## BiMgGaS4 (space group Imma)
r2SCAN results
principal component of the electric field gradient at the bismuth site: 4.30 ×10²¹ V/m²
(Vxx − Vyy)/Vzz at the Bi site: 0.68
Bi quadrupolar coupling magnitude: 43.9 MHz
highest ν_NQR(Bi): 7.03 MHz
principal component of the electric field gradient at the magnesium site: 0.56 ×10²¹ V/m²
(Vxx − Vyy)/Vzz at the Mg site: 0.30

## Mn4CoNi3Ge4 (space group Pm)
r2SCAN results
magnetization M: 0.00 μ_B/atom

## MgMnRh2 (space group Fm-3m)
r2SCAN results
theoretical band gap: 0.00 eV

## BaGaF6 (space group R-3m)
HSE06 results
theoretical band gap: 0.00 eV

## EuHgGeSe4 (space group Ama2)
r2SCAN+rVV10 results
absolute value of the spin moment μS at the Eu site (SOC included): 6.79 μB

## Sc5Pd4Ga (space group P4/mmm)
r2SCAN results
optical dielectric constant (real part, 633 nm): -5.0
imaginary part of the dielectric constant at a wavelength of 633 nm: 9.0

## In2CrBr8 (space group C2/m)
r2SCAN+U+rVV10 results
formation energy: -0.92 eV atom⁻¹

## LaRhIn5 (space group P4/mmm)
r2SCAN results
bulk modulus: 73 GPa

## Tl3Cr2HfSe6 (space group C2/m)
HSE06 results
theoretical band gap: 0.00 eV

## Ba3YbRu2O9 (space group P63/mmc)
r2SCAN results
NN Ru–O separation: 1.93 Å
NN Yb–O separation: 2.18 Å
NN Ba–O separation: 2.86 Å

## Tl4GeSiS6 (space group P1)
HSE06 results
theoretical band gap: 2.38 eV

## SrVMoO6 (space group P1)
r2SCAN+U results
me* (6° from [110]): 3.2 m₀
me* (7° from [1−10]): 6.5 m₀

## WRh4Zn3 (space group P4/mmm)
r2SCAN results
elastic shear modulus: 77.7 GPa
E: 209 GPa
lateral contraction ratio ν: 0.34
density: 12 g/cm3
bulk modulus of elasticity: 222 GPa
universal anisotropic index: 1.1

## GdMgAu (space group P-62m)
r2SCAN results
elastic shear modulus: 22.6 GPa
E: 61.4 GPa
lateral contraction ratio ν: 0.36
density: 9.08 g/cm3
bulk modulus of elasticity: 73.4 GPa
universal anisotropic index: 1.5

## YTiZn2 (space group P4/mmm)
r2SCAN results
mean atomic volume: 18.8 Å³ per atom

## LiBiMnBr6 (space group P-31c)
r2SCAN+U+rVV10 shifted to the HSE06 gap results
direct-transition absorption onset at α = 1 × 10⁴ cm⁻¹: 4.21 eV
theoretical offset of the absorption onset above the band gap: 0.12 eV
direct-transition absorption onset at α = 10 × 10⁴ cm⁻¹: 4.39 eV
589 nm absorption coefficient due to k-conserving transitions: 0.00 per μm
ideal solar cell efficiency for a 0.5 μm thick absorber with direct absorption only: 0.0 %

## K2Ac2US6 (space group C2/m)
r2SCAN+rVV10 results
mean atomic volume: 31.8 Å³ per atom

## K3FeO3 (space group C2/m)
r2SCAN+U results
Pugh ratio (K/G): 2.33
compressional wave velocity: 4.82 km/s
transverse speed of sound: 2.52 km/s
Debye sound velocity vD: 2.82 km/s
ΘD: 321 K
glass limit of κ_lat: 0.80 W/(m K)

## HfTiO4 (space group I-4m2)
r2SCAN shifted to the HSE06 gap results
zero-frequency electronic refractive index: 2.11
electronic dielectric constant: 4.47
index of refraction at 589 nm: 2.18
birefringence Δn at long wavelengths: 0.064
birefringence (λ = 589 nm): 0.088
Abbe number: 23
measured: HfTiO4 (orthorhombic, Pbcn): refractive index = 2.08 (film, at 550 nm, as deposited, XPS Hf:Ti 0.48:0.52)

## NaTl2In3Cl6 (space group C2/m)
HSE06 results
theoretical band gap: 2.07 eV

## Y3PdPt2Sn3 (space group P-62m)
r2SCAN results
optical dielectric constant (real part, 633 nm): 3.3
imaginary part of the dielectric constant at a wavelength of 633 nm: 25

## BaSb2As (space group C2/m)
r2SCAN+rVV10 results
mean atomic volume: 32.6 Å³ per atom

## Mn3BrCl7 (space group P3m1)
HSE06 results
largest unsigned sphere-projected magnetic moment among manganese sites: 4.08 μB
largest unsigned sphere-projected magnetic moment among chlorine sites: 0.12 μB
largest unsigned sphere-projected magnetic moment among bromine sites: 0.11 μB

## Ni2As3 (space group R-3c)
r2SCAN results
principal component of the electric field gradient at the nickel site: -0.66 ×10²¹ V/m²
(Vxx − Vyy)/Vzz at the Ni site: 0.00
Ni quadrupolar coupling magnitude: 2.59 MHz
highest ν_NQR(Ni): 1.30 MHz
principal component of the electric field gradient at the arsenic site: 12.3 ×10²¹ V/m²
(Vxx − Vyy)/Vzz at the As site: 0.48